Calculated properties

Within PBE+D3(BJ), antimony replacing tellurium (site 2 of 3) in Se₅Te₃W₄ in P3m1 (1 in 9) is found to have a calculated widest gap near the Fermi level of 0.419 eV and a calculated gap between filled and empty levels of 0.000 eV.
Within HSE, a (11-20)-oriented InS₂Tl-II surface (3.8 Å film) is found to have a calculated band gap of 2.62 eV. In experiments on bulk InS2Tl (C2/c), the band gap is 2.2 eV (indirect).
Within GGA-PBE, nitrogen replacing oxygen in CHf₂O in R-3m (25% N) is found to have a density of states within about 0.4 eV of the Fermi level of 0.270 states/eV per atom.
Within LAK, tin replacing indium (next to 4 As) in As₂GaIn₂Sb in P3m1 (12.5% Sn) is found to have a density of states within about 0.4 eV of the Fermi level of 0.114 states/eV per atom.
Within GGA-PBE, Al₄Ir₂NiRu in R-3m (remark: doubtful) is found to have a density of states within about 0.4 eV of the Fermi level of 0.390 states/eV per atom.
The (11-20) surface of Ge2Sn in P-3m1 (8.6 Å film, hydrogen-capped) was studied in LDA, where its electron affinity equals 4.12 eV.
a (0001)-oriented K₃Sb surface in P6₃/mmc (5.3 Å film) was studied in LDA, where its electron affinity equals 1.97 eV. Experiment gives K3Sb (hexagonal, P63/mmc) an electron affinity of 1.6 eV (n-type photocathode).
A sheet of WMoTe4 in Pmma (2 layers) was studied in rev-vdW-DF2, where its ionization energy equals 4.97 eV.
Se substituting for S in a sheet of TaS2 (1 in 24) was studied in r²SCAN, where its density of states within about 0.4 eV of the Fermi level equals 0.441 states/eV per atom.
A neutral platinum vacancy (next to 1 Ge, 6 Pt and 3 Si) in GePt₈Si₃ in P2/m (24-atom cell, from the pure elements) was studied in GGA-PBE (remark: doubtful: it includes the strain energy of another functional's geometry), where its defect formation energy equals 1.24 eV.
Within GFN1-xTB (tight binding), a neutral tungsten vacancy in MoS₄W in R3m (24-atom cell) (remark: doubtful: it relaxed to a cell whose proportions differ from the given one's by over 8%) is found to have a calculated gap between filled and empty levels of 0.113 eV.
Within HSE06@PBE, S in P3₂21 is found to have a calculated widest gap near the Fermi level of 3.575 eV and a calculated gap between filled and empty levels of 3.575 eV. In the lab, S (Fddd) shows a band gap of 2.6 eV (300 K).
The (001) face of stranskiite (As₂CuO₈Zn₂) (12.6 Å film) was studied in GGA-PBEsol, where its net moment equals 0.08 μB/atom.
A slab model of the (010) surface of HfO₄W (about 10 Å thick ({110} on the underlying tetragonal axes), with Se for the outermost O) was studied in WC, where its work function equals 4.02 eV.
Within revPBE, a (0001)-oriented corundum-type O₃Ti₂ surface in R-3c (9.3 Å film) is found to have a density of states within about 0.2 eV of the Fermi level of 1.053 states/eV per atom.
a (100)-oriented AuCeSb₂ surface in P4/nmm (6.6 Å film) was studied in PET-OMat-S (machine-learned potential), where its surface energy equals 0.67 J/m2.